Calculated properties

Crystal; Symmetry; Method; Energy of formation [eV/atom]
Tl₇Ni₂F₁₁; Cmmm; r2SCAN+U; -1.98
Ti2NiPt; Pmm2; r²SCAN; -0.66
CsAl(SeO3)2; P63mc; GGA-PBE; -1.55
CsFeSiO4; P31c; r2SCAN+U; -2.44
CdRhF₇; Cmcm; r²SCAN; -1.83
SiP2; P-3m1; r2SCAN+rVV10; 0.13
Li₃FeNbO₅; C2/c; r2SCAN+U; -2.42
defect chalcopyrite CdAl2Te4; I-4; HSE; -0.60
La₂Cu₂I; R3̄m; GGA-PBE; -0.60
rock-salt barium polonide; -; HSEsol; -1.83
BiPdO₃; Cmcm; r2SCAN+rVV10; -0.89
monoclinic Cu2SiS3; Cc; r²SCAN; -0.56
Co₅N; I4/m; r²SCAN; 0.11
CrNiP4; P21212; r²SCAN; -0.37
Lu₃TaO₄N₂; P2₁; HSE; -2.77
LiVMoCl₆; R3; r2SCAN+U; -1.52
Fe₃O₃Br₂; Immm; r2SCAN+rVV10; -1.24
MnTa₃N₄; P2/c; r²SCAN; -1.03
Ba₂SrWO₆; I4/m; r²SCAN; -2.99
K₄MgH₆; R3̄c; r2SCAN+rVV10; -0.32
Ca₄GaGe; P4/mmm; r²SCAN; -0.49
NbMnB; Cmcm; r²SCAN; -0.48
CuAlI₄; I4̄; GGA-PBE; -0.52
TiSnF8; P4/mmm; r2SCAN+rVV10; -3.12